the gas-phase dissociation Zr(CF3)(OMe)3⁻ → Zr(OMe)3 + CF3⁻ was studied in ωB97M-V//ωB97X-D3(BJ) (remark: not checked against measurements), where its reaction energy for dissociation at 0 K equals 1.79 eV. the gas-phase dissociation Ga(vinyl)⁺ → Ga + C2H3⁺ was studied in ωB97M-V//ωB97X-D3(BJ) (remark: not checked against measurements), where its reaction energy for dissociation at 0 K equals 3.60 eV. Within ωB97M-V//ωB97X-D3(BJ), the gas-phase dissociation SiMe2Cl⁻ → SiMeCl⁻ + CH3 (remark: not checked against measurements) is found to have a reaction energy for dissociation at 0 K of 3.15 eV. the gas-phase dissociation MnI3⁻ → MnI2 + I⁻ was studied in ωB97M-V//ωB97X-D3(BJ) (remark: not checked against measurements), where its reaction energy for dissociation at 0 K equals 2.39 eV.